Calculated properties

formula; space group; case; functional; result; expt.
ScMgKN2; #115; -; PBEsol; "lattice constant a 3.898 Å; lattice constant c 6.204 Å"; -
SnHfS2Se2; #6; -; PBE+D3(BJ); "lattice constant a 5.968 Å; lattice constant b 3.684 Å; lattice constant c 6.527 Å; density 6.010 g/cm³; mean distance to the nearest neighbour 2.583 Å; β of the conventional cell 91.15 °"; -
rock-salt TiN; Fm-3m; S substituting for N, 1 in 16; r2SCAN; "lattice constant a 4.293 Å; mean distance from the doped site to its 6 nearest neighbours 2.337 Å; change in volume per atom 3.843 %"; -
GeSi6; #1; Sn dopant on a Ge site (site 1 of 2), site fraction 1/4; PBEsol; "lattice constant a 3.895 Å; lattice constant b 6.733 Å; lattice constant c 11.66 Å; mean distance from the doped site to its 4 nearest neighbours 2.541 Å; change in volume per atom 1.574 %"; -
ordered Sn0.25Si0.75; #160; -; PBEsol; "lattice constant a 4.036 Å; lattice constant c 39.66 Å"; -
InAl5As6; P-3m1; Pb substituting for Al (site 2 of 3), 20% Pb; r2SCAN; "lattice constant a 3.862 Å; lattice constant c 19.07 Å; mean distance from the doped site to its 8 nearest neighbours 3.148 Å; change in volume per atom 8.421 %"; -
WMoN2; P3m1; -; PBEsol; "lattice constant a 2.904 Å; lattice constant c 6.310 Å; density 11.09 g/cm³; mean distance to the nearest neighbour 1.978 Å; shortest distance between two atoms 1.968 Å"; -
Ti3Mg2O8; #186; Ag dopant on a Mg site (4-fold site), site fraction 1/4; PBEsol; "lattice constant a 5.935 Å; lattice constant c 9.562 Å; mean distance from the doped site to its 4 nearest neighbours 2.115 Å; change in volume per atom 3.022 %"; -
Na2TaNbO6; R3; -; PBE; "lattice constant a 5.382 Å; lattice constant c 15.92 Å"; -
Hf2Ti5N7; C2/m; -; r2SCAN; "lattice constant a 13.40 Å; lattice constant b 3.064 Å; lattice constant c 7.515 Å; β of the conventional cell 112.4 °"; -
Sn3Ge3N8; Pm; C substituting for N (site 1 of 8), 6.25% C; PBEsol; "lattice constant a 8.343 Å; lattice constant b 3.234 Å; lattice constant c 8.517 Å; mean distance from the doped site to its 3 nearest neighbours 2.027 Å; change in volume per atom 1.557 %"; -
ordered ZrGe0.5Si0.5O4; #82; -; LDA; "lattice constant a 4.771 Å; lattice constant c 10.40 Å"; -
B1 CdO; -; -; PBE; "lattice constant a 4.779 Å; density 7.815 g/cm³; mean distance to the nearest neighbour 2.389 Å; shortest distance between two atoms 2.389 Å"; a = 4.7 Å, density 8.15 g/cm³ (293 K, crystalline)
GaCu2Ba; #166; -; PBE; "lattice constant a 4.341 Å; lattice constant c 17.16 Å; density 5.943 g/cm³; mean distance to the nearest neighbour 2.699 Å; shortest distance between two atoms 2.530 Å"; -
L12 Al3Y; #221; Pb dopant on an Al site, site fraction 1/24; PBEsol; "lattice constant a 4.247 Å; mean distance from the doped site to its 12 nearest neighbours 3.086 Å; change in volume per atom 1.817 %"; -
Ge2Si; #6; Ga dopant on a Si site (site 2 of 4), site fraction 1/8; r2SCAN; "lattice constant a 5.590 Å; lattice constant b 3.954 Å; lattice constant c 11.91 Å; mean distance from the doped site to its 4 nearest neighbours 2.422 Å; change in volume per atom 0.760 %"; -
ordered Hf0.5Zr0.25Ti0.25O2; #25; -; PBE; "lattice constant a 3.971 Å; lattice constant b 6.368 Å; lattice constant c 9.519 Å; density 4.306 g/cm³; mean distance to the nearest neighbour 1.942 Å; mean distance from Hf to its 5 nearest neighbours 2.030 Å"; -
LiCl; -; thin film exposing the (110) face, roughly 7 angstroms thick; PBEsol; "lattice constant a 3.580 Å; lattice constant b 5.064 Å; mean distance to the nearest neighbour 2.365 Å; height between the outermost atoms 5.495 Å"; -
MgNaSb; #36; -; r2SCAN; "lattice constant a 4.760 Å; lattice constant b 8.241 Å; lattice constant c 9.909 Å; density 2.889 g/cm³; mean distance to the nearest neighbour 2.905 Å; mean distance from Sb to its 3 nearest neighbours 2.775 Å"; -
Ge5Si; #4; -; PBEsol; "lattice constant a 5.639 Å; lattice constant b 5.639 Å; lattice constant c 8.912 Å"; -
HgGa15As16; #217; -; PBE; lattice constant a 11.58 Å; -
InScYN3; #156; Hf dopant on an Y site, site fraction 1/4; PBE; "lattice constant a 3.328 Å; lattice constant c 8.028 Å; mean distance from the doped site to its 6 nearest neighbours 2.271 Å; change in volume per atom -1.889 %"; -
Zn4MnSe5; #8; Ga dopant on a Zn site (site 1 of 4), site fraction 1/12; r2SCAN; "lattice constant a 7.003 Å; lattice constant b 4.043 Å; lattice constant c 16.79 Å; mean distance from the doped site to its 4 nearest neighbours 2.554 Å; change in volume per atom 1.052 %"; -
Ge2BiSb3Te8; P1; Li substituting for Ge (site 2 of 2), 1 in 4; PBE; "lattice constant a 4.487 Å; lattice constant b 7.573 Å; lattice constant c 13.25 Å; mean distance from the doped site to its 6 nearest neighbours 3.023 Å; change in volume per atom 0.882 %"; -